Computed values

YPtPdIn in F4̄3m, (110) facet, slab thickness = 9.5 Å by HSE06 → calculated electronic band gap 0.00 eV
ordered Ga₀.₅Al₀.₂₅In₀.₂₅Te₀.₃₇₅Se₀.₁₂₅S₀.₅ in Cm by HSE06+D3(BJ) → calculated electronic band gap 1.26 eV
diphosphorus triselenide in P2₁/c by HSE06+D3 → calculated electronic band gap 2.79 eV
V₃C in Cmcm, (010) facet, slab thickness = 12.6 Å by HISS → calculated electronic band gap 0.00 eV